r2SCAN run on half-Heusler PtYbSb (remark: doubtful) finished: density of states within about 0.4 eV of the Fermi level = 5.446 states/eV per atom, shear modulus (Hill average) = 37.99 GPa, Young's modulus (Hill average) = 100.6 GPa, elastic constant C44 = 35.59 GPa, Poisson's ratio (Hill average) = 0.324, longitudinal speed of sound in a polycrystal = 3.566 km/s
TM run on NiMo (No. 51) finished: density of states within about 0.4 eV of the Fermi level = 0.860 states/eV per atom